tetragonal AsMn$_2$ (space group P4/nmm); hybrid DFT (HSE06) (remark: doubtful); formation energy: -0.30 eV per atom
trigonal CdS$_3$SeZn$_3$ (space group P3m1); PET-OMAD-S (machine-learned potential); formation energy: -0.72 eV per atom
Ti2WRu (space group Fm-3m); DFT (r2SCAN); formation energy: -0.29 eV per atom
rhombohedral C$_2$MoTi (space group R3m); DFT (r2SCAN); formation energy: -0.64 eV per atom